| compound | symmetry | functional | theoretical direct gap E_g,dir [eV] |
|---|---|---|---|
| Ba2SrWSe6 | C2/m | evGW@r2SCAN | 0.737 |